Calculated properties

Q: What does r2SCAN+D4 give for C2H12Ga2N2 [P21/c, #14] (at 1.5 GPa) (remark: doubtful)?
A: The hole eff. mass (directional harmonic avg.) is 2.341 m₀.

Task: estimate the PBEsol result for NaScAg2Cl6 [R3, #146] (at 6 GPa) (remark: doubtful).
Answer: hole eff. mass (directional harmonic avg.) 2.489 m₀

Q: What does MVS give for GaBN2 [P3m1, #156]?
A: The hole eff. mass (directional harmonic avg.) is 0.698 m₀.

Q: What does TASK give for InS [P63/mmc, #194] (at 4 GPa)?
A: The hole eff. mass (directional harmonic avg.) is 0.383 m₀.

Q: What does r2SCAN give for KO2I [C2/c, #15] (remark: doubtful)?
A: The hole eff. mass (directional harmonic avg.) is 5.634 m₀.

Q: What does PBEsol give for LaLuV2O8 [I-4m2, #119] (-2.4% biaxial strain in the (100) plane, other dimensions held) (remark: doubtful)?
A: The hole eff. mass (directional harmonic avg.) is 1.441 m₀.

Task: estimate the r2SCAN+D3(BJ) result for TeF6 [Im-3m] (at 6 GPa) (remark: doubtful).
Answer: hole eff. mass (directional harmonic avg.) 4.453 m₀

Task: estimate the LDA result for PbCdSe2 [P63mc, #186].
Answer: hole eff. mass (directional harmonic avg.) 1.063 m₀

Task: estimate the r2SCAN result for InGa5Al2P2As6 [Fmm2, #42] (-3% biaxial strain in the (001) plane).
Answer: hole eff. mass (directional harmonic avg.) 0.188 m₀, total energy per atom referenced to zero strain 16.92 meV atom⁻¹ and average in-plane stress (σxx + σyy)/2 (tensile > 0) -4.052 GPa

Q: What does GFN1-xTB (tight binding) give for brookite TiO2 [Pbca] (-0.75% uniaxial strain along [100])?
A: The hole eff. mass (directional harmonic avg.) is 2.991 m₀, the total energy per atom referenced to zero strain is 0.241 meV atom⁻¹ and the stress along the uniaxial loading direction (positive for tension) is -1.091 GPa.
Experiment gives unstrained TiO2 (anatase, I41/amd) a hole mass of 0.8 m_e (298 K).

Task: estimate the mBEEF result for LuAgS2 [I41md, #109] (at 1.5 GPa).
Answer: hole eff. mass (directional harmonic avg.) 0.568 m₀

Task: estimate the r2SCAN result for Y3Al3Ta2O14 [C2, #5].
Answer: hole eff. mass (directional harmonic avg.) 2.525 m₀